r2SCAN predicts that BiCu15MgZn8Ge7S32 [P-4] has an elastic shear modulus of 30 GPa and a Young's modulus of 80 GPa. r2SCAN gives the Tl2Cd3ZnO4(BO3)2 (101) surface [Pbam] (remark: may be polar) a surface energy σ of 0.75 J/m2.